[PET-OMat-S (machine-learned potential)] Y2MgTe4 (No. 12): volume = 32.8 Å³/atom
[rVV10] AgAuSn (F-43m), (110) surface, 11.3 Å film (remark: doubtful): density of states within about 0.2 eV of the Fermi level = 0.459 states/eV per atom
[HSE06] Mn5Nb4Zr (No. 123), (110) facet, film thickness 8.6 Å: density of states within about 0.2 eV of the Fermi level = 0.545 states/eV per atom, spin polarisation near the Fermi level = -22.62 %, largest spin moment on one atom = 3.513 μB
[r2SCAN] SnAuSb2 (No. 122), neutral gold-on-antimony antisite (AuSb), 32-atom supercell: mean outward shift of the defect site's first shell of neighbours = -0.007 Å, largest shift of a host atom = 0.203 Å
[r²SCAN+rVV10] MnCa2Br6 (No. 12) (remark: doubtful): electron effective mass = 1.79 m_e
[HSE06] Mg4Ba4SiGe3 (No. 6): theoretical band gap = 0.39 eV
[PBEsol] MnIr2Te6 (No. 12), (010) facet, film thickness 7.9 Å: work function = 4.76 eV
[PBEsol] xieite (ferrous chromite): lattice constant a = 2.862 Å, lattice constant b = 9.244 Å, lattice constant c = 9.699 Å
[r²SCAN+rVV10] Al5In2As7 (No. 8), zinc on the aluminum site (ZnAl) (site 2 of 5), 1-in-15 replacement: substitution energy = 1.33 eV
[r²SCAN+rVV10] RuTa5 (No. 12) (remark: doubtful: it includes the strain energy of another functional's geometry): formation energy = -0.22 eV/atom
[HSEsol] HgZn2S3, (11-20) film, about 8 Å thick (on the ordered crystal's own axes), with Se for the outermost S: ionization potential = 6.45 eV
[PBEsol] CoIr2Ru (No. 123), (110) facet, film thickness 3.8 Å: mean distance to the nearest neighbour = 2.443 Å, distance between the film's outermost nuclei = 1.732 Å, shortest distance between two atoms = 2.431 Å